Simulation summary

compound	symmetry	system	method	remark	result
Rh	Fm-3m	randomly placed Pt atoms on Rh sites, 25.0 per 100 lattice sites	DFT (PBEsol)	-	typical nearest-neighbor distance d(Pt–Pt) 2.71 angstrom; typical distance d(Pt–Rh) to the closest Rh atom 2.68 angstrom; typical nearest-neighbor distance d(Rh–Rh) 2.66 angstrom
Nd-doped antipolar orthorhombic Pbca HfO2 with 6.25% Nd on the cation sites and 1.56% charge-compensating O vacancies on the O sites	-	polar-phase (001) in-plane lattice, ε_∥ = 0%, this phase in its lowest-energy epitaxial orientation, single quasirandom Hf30Nd2O63 supercell	HSE06 on r²SCAN+rVV10 geometries	not checked against measurements; 4f levels left out	ΔE_HOMO relative to the polar Pca2_1 film, aligned at the anions -0.09 eV; conduction-band-minimum shift from the polar Pca21 film's value, anion-aligned 0.70 eV
initially bare Si0.5Ge0.5(100), with buckled dimers (p(2×2)), after adsorbing 6.5 O per nm²	-	removal of one surface atom as SiO(g), 1.23 nm² cell	r²SCAN+rVV10	not checked against measurements; a rebuilt layer, which a real surface needn't reach; an upper bound; one random arrangement of the alloy	removal energy of the most easily removed site found, with surface species providing any ligands 3.53 eV
hydroxylated monoclinic HfO2(-111), with 2.3 terminal OH and 2.3 bridging OH per nm²	-	O atom (bonded to C, and to Hf of the surface; O-C 1.27 Å, O-surface Hf 2.26 Å) of intact adsorbed Co(CO)3(NO), coverage 0.76 per nm²	HSE06 ΔSCF on r²SCAN+rVV10 geometries	not checked against measurements; a bond of the surface opens	O 1s binding energy shift relative to O bonded to C in gas-phase Co(CO)3(NO) -3.51 eV
diamond (C)	-	Mn on C's site, charge +1, spin 1, about C3v symmetry, nucleus: Mn with 12 C at 1.77 to 2.56 Å, part of the defect and with the most spin	DD-PBE0 on HSE06 geometries	not checked against measurements	⁵⁵Mn NQCC (eQV_zz/h) 1.08 MHz
clean Sb-terminated Si(001)-(2×1)	-	neutral S atom on Si's site, in-plane supercell area 2.36 nm²	r²SCAN+rVV10	-	average S bond length to host neighbours, layer 4 (under a dimer row) 2.43 angstrom; average S–host bond length for S in the sixth atomic layer 2.46 angstrom; mean S–host bond length at a layer-9 site 2.46 angstrom
hexagonal TaN (tantalum nitride)	P-6m2	(10-10) cleavage through a layer of substitutional Ru on Ta sites, WC-type, Ru at 2.95 atoms/nm² (1 per 4 primitive cells of the plane), neutral cell, cleavage between planes 1.70 Å apart, N outermost on one fracture face and Ta on the other	r2SCAN meta-GGA	not checked against measurements; r2SCAN probably overstates the clean faces' magnetism; the clean faces are a reconstruction, which may need heat to form	change in relaxed ideal work of fracture per Ru atom (energy at the new surface minus that in the bulk, negative if embrittling) -0.72 eV; relative change in relaxed cleavage energy compared with the pristine crystal -8.1 %; relaxed cleavage energy (sum over both faces) 3.83 J/m²
initially bare amorphous Al2O3, after adsorbing 9.9 HBr per nm²	-	removal of one surface atom as H2O(g), 1.11 nm² cell	RPBE//r²SCAN+rVV10	not checked against measurements; a rebuilt layer, which a real surface needn't reach; an upper bound; one patch of a glass that a learned potential made	removal energy of the most easily removed site found, with surface species providing any ligands 1.59 eV
gaseous Cr(CO)5(OH2)	-	name: aquapentacarbonylchromium	G0W0@ωB97X-D3(BJ)//ωB97X-D3(BJ)	not checked against measurements	binding energy of occupied level 7, counted from the highest, with levels of like energy grouped 15.4 eV; binding energy of occupied level 8, counted from the highest, with levels of like energy grouped 15.7 eV; binding energy of occupied level 9, counted from the highest, with levels of like energy grouped 16.2 eV; binding energy of occupied level 10, counted from the highest, with levels of like energy grouped 16.7 eV; binding energy of occupied level 11, counted from the highest, with levels of like energy grouped 18.0 eV; binding energy of occupied level 12, counted from the highest, with levels of like energy grouped 18.6 eV
amorphous In-Zn oxide (In:Zn = 1:1)	-	Zn atom (bonded to 4 O; 2.59 Å from the defect) at an O vacancy holding two H (charge 0; as two H on metals; the missing O was bonded to 3 In; nearest metals In at 1.9 Å, In at 2.3 Å, In at 2.4 Å, Zn at 3.2 Å and Zn at 3.3 Å)	r2SCAN meta-GGA	such values missed their lab check; a learned potential made the glass; includes a lasting rearrangement of the glass	⁶⁷Zn quadrupolar coupling constant C_Q 14.6 MHz; η_Q 0.49
zirconium at the coincidence-lattice interface between the (001) faces of Cu and TiN	-	0.83 nm² of interface per solute atom, surface cell ratio 13:9, relative rotation 33.7°, residual TiN strain 1.5% / 1.5%	RPBE	the same calculation in r2SCAN missed its lab check; an idealized interface, with no sites tried inside the TiN	change in Griffith work of interfacial separation per solute atom (Rice-Wang, negative if embrittling), solute on the TiN fracture surface 3.35 eV
bare NiAl(110) surface	-	ordered monolayer of the phosphonic acid C12H27O3P (R-PO(OH)2 → RPO3H* + ½ H2, R = dodecyl), 3.46 × 10¹⁴ molecules/cm², 2 per cell	r²SCAN+rVV10 on rev-vdW-DF2 geometries	this kind of calculation missed its lab check; such changes were mostly too negative	Φ_coated − Φ_uncoated -1.79 eV
β-Si3N4	-	C-Ti pair (C_Si–Ti_Si), total spin moment of 1 μB in the +1 charge state and 0 μB in the 0 charge state, with a metastable structure in the +1 charge state	DD-r²SCAN + one-dimensional multiphonon theory with HSE06 coupling	from an extrapolated curve; such values missed their lab check badly, and real capture can be far faster	hole capture cross-section σ_p at room temperature via direct multiphonon emission, defect charge q = 0 before capture 2.4e-14 cm²
GaN(10-10), with one NH2 on each top Ga and one H on each top N	-	band of the free N-H stretch of hydrogen-bonded NH2 bonded to Ga (one mode per cell) at the reacting site after the step N-H* + HfCl4 → N-HfCl3* + HCl, 1.0 nm² cell	rev-vdW-DF2	not checked against measurements; the product may have lower forms	out-of-plane IR intensity per cell 0.0 km/mol
amorphous oxide of Ga and Zn in the atomic ratio 1:2	-	Zn atom (neighbours O at 1.83, 1.85 and 1.94 Å; nearest metal Zn at 2.86 Å; 2.7 Å from the defect) at an O vacancy (charge +2; the missing O was bonded to 1 Ga and 3 Zn; nearest metals Zn at 2.3 Å, Zn at 2.4 Å, Zn at 2.7 Å, Ga at 3.0 Å and Ga at 3.5 Å)	r2SCAN meta-GGA	not checked against measurements; a learned potential made the glass; without the cell's charged background, about 0.2 eV higher per unit of positive charge; with the core hole its sign may differ	initial-state Zn 1s core-level shift (CLS) from the mean Zn binding energy in the defect-free film 1.00 eV; initial-state contribution to the Zn 1s binding energy shift, referenced to the same atom with no defect present 0.71 eV
ordered Hf0.5Zr0.5O2	Pc	N-Si pair (N_O–Si_Hf), polar orthorhombic phase, Hf and Zr in alternate (001) planes, charge +3, at a 3-fold site of O, C1 symmetry, local vibrational mode: the highest of 2	r2SCAN meta-GGA	its lab check passed, but had no case like this	harmonic ¹⁴N → ¹⁵N isotope shift for the defect N atom -19.9 cm-1; harmonic vibrational frequency shift on substituting ³⁰Si for the defect's ²⁸Si -1.8 cm-1
cubic InP (indium phosphide)	F-43m	missing phosphorus atom at the indium-terminated core of the 90° Shockley partial, Burgers vector 1/6⟨112⟩, line along ⟨110⟩, glide plane (111), core structure: glide set, with the double-period reconstruction, one defect per 16.7 Å of line	r2SCAN meta-GGA	-	distance of the lowest-energy site from the dislocation core centre, charge state +1 0.6 angstrom; percentage excess in Voronoi volume, in the pristine core, at its preferred site in charge state +1 0.6 %
rhombohedral perovskite LaAlO3	-	oxygen divacancy (Va_O–Va_O), charge state +2	r2SCAN meta-GGA	such values missed their lab check	mean initial-state O 1s binding energy shift of 2 atoms at 2.3 Å from the defect centre, relative to the pristine crystal 0.34 eV; mean initial-state O 1s binding energy shift of 2 atoms at 3.0 Å from the defect centre, relative to the pristine crystal 0.52 eV; initial-state O 1s core-level binding energy shift relative to the pristine crystal for an atom 3.1 Å from the defect center 0.41 eV; initial-state O 1s core-level binding energy shift relative to the pristine crystal for an atom 3.3 Å from the defect center 0.49 eV; initial-state O 1s core-level binding energy shift relative to the pristine crystal for an atom 3.4 Å from the defect center 0.46 eV; mean initial-state O 1s binding energy shift of 2 atoms at 3.5 Å from the defect centre, relative to the pristine crystal 0.45 eV
amorphous In-Ga-Zn oxide (In:Ga:Zn = 1:2:1)	-	O atom (bonded to 1 Ga and 3 Zn; 3.65 Å from the defect) at interstitial H (charge -1; as H on metal; nearest metals Ga at 1.6 Å, In at 2.1 Å, Zn at 2.9 Å, Zn at 3.4 Å and Zn at 3.4 Å)	r2SCAN meta-GGA	not checked against measurements; a learned potential made the glass; usually not the lowest form at this charge; includes a lasting rearrangement of the glass; without the cell's charged background, about 0.2 eV higher per unit of positive charge; with the core hole its sign may differ	initial-state O 1s core-level shift (CLS) from the mean O binding energy in the defect-free film -0.37 eV; initial-state contribution to the O 1s binding energy shift, referenced to the same atom with no defect present -0.34 eV
perovskite SrZrO3 with 2 Nd for Sr and 1 Sr vacancy in 8 formula units	-	lowest arrangement found, stress-free, space group Pm	r²SCAN+rVV10	not checked against measurements	mean distance between neodymium and its coordinating neighbours 2.521 angstrom; shortest Nd bond length 2.388 angstrom; CN_eff(Nd) 7.9; largest neodymium shift from the ideal position 0.32 angstrom; mean distance between strontium and its coordinating neighbours 2.644 angstrom; shortest Sr bond length 2.450 angstrom
amorphous oxide of In and Ga in the atomic ratio 1:1	-	O atom (bonded to 3 Ga; 3.84 Å from the defect) at interstitial H (charge +1; as a hydroxyl; nearest metals In at 2.4 Å, Ga at 2.4 Å, Ga at 2.5 Å, In at 2.6 Å and In at 3.8 Å)	r2SCAN meta-GGA	not checked against measurements; a learned potential made the glass; without the cell's charged background, about 0.2 eV higher per unit of positive charge; with the core hole its sign may differ	initial-state O 1s core-level shift (CLS) from the mean O binding energy in the defect-free film 1.22 eV; initial-state contribution to the O 1s binding energy shift, referenced to the same atom with no defect present 0.14 eV
Ga2O3 with an amorphous structure	-	Ga atom (bonded to 4 O; 3.17 Å from the defect) at an O vacancy (charge 0; the missing O was bonded to 3 Ga; nearest metals Ga at 1.5 Å, Ga at 1.6 Å, Ga at 2.1 Å, Ga at 3.2 Å and Ga at 3.4 Å)	r2SCAN meta-GGA	such values missed their lab check; a learned potential made the glass	quadrupole interaction constant C_Q of the ⁷¹Ga nucleus 26.5 MHz; η_Q 0.15
gaseous Mo(iPrCp)H	-	name: hydrido(isopropylcyclopentadienyl)molybdenum	G0W0@ωB97X-D3(BJ)//ωB97X-D3(BJ)	not checked against measurements; a ground state's spin is unsure	binding energy of occupied level 7, counted from the highest, with levels of like energy grouped 9.7 eV; binding energy of occupied level 8, counted from the highest, with levels of like energy grouped 9.8 eV; binding energy of occupied level 9, counted from the highest, with levels of like energy grouped 10.0 eV; binding energy of occupied level 10, counted from the highest, with levels of like energy grouped 12.1 eV; binding energy of occupied level 11, counted from the highest, with levels of like energy grouped 12.2 eV; binding energy of occupied level 12, counted from the highest, with levels of like energy grouped 12.5 eV
hydroxylated α-cristobalite SiO2(101) (single silanols, 4.9 OH/nm²)	-	Ga atom (in ClGa; bonded to Cl, and to 2 O of the surface) of the adsorbed product of the step O-GaCl2* + H → O-GaCl* + HCl (earlier: GaCl3 monomer binds at O-H and loses Cl as HCl), coverage 0.61 × 10¹⁴ cm⁻²	r²SCAN on r²SCAN+rVV10 geometries	the product may have lower forms	net Bader charge of the gallium atom in the ground state 1.25 e; final-state partial charge on Ga from Bader analysis, including the charge of the core hole 1.68 e; ground-state local spin moment of Ga 0.38 Bohr magnetons; local spin moment of Ga in the presence of the core hole 0.32 Bohr magnetons; change in adsorbate Bader electron population from the ground state to the core-hole state (overestimates electron transfer) 0.36